Simulation summary

We ran BLYP on TiPtCoCu (space group P21/m) and found that its calculated band gap is 0.00 eV.